Calculated properties

Task: estimate the HSE06 result for In2CuGa3O6 (C2/m) (+1.5% biaxial strain in the (001) plane).
Answer: theoretical band gap 0.0 eV

Task: estimate the rMS-RPBEl result for ordered Ba₀.₅Sr₀.₅Zn₂ (P6/mmm).
Answer: theoretical band gap 0.0 eV

Task: estimate the PBEsol+SOC result for FeV₂ (P3̄m1) (at 2.5 GPa).
Answer: theoretical band gap 0.0 eV

Q: What does v2-sregTM give for BrINbTe₂ (P1̄)?
A: The theoretical band gap is 0.5 eV.

Task: estimate the HISS+SOC result for In3GaAs3Sb (Pm) (-0.75% uniaxial strain along [001]).
Answer: theoretical band gap 0.2 eV

Task: estimate the HSE06 result for CaMg₃Se₄ (Cm) (at 2 GPa).
Answer: theoretical band gap 2.7 eV

Q: What does r2SCAN50 give for ZnTiF6 (Fm-3m) (+3% biaxial strain in the (001) plane)?
A: The theoretical band gap is 10.9 eV.

Task: estimate the LAK result for Al₃As₂Bi₂Ga (Cm).
Answer: theoretical band gap 0.1 eV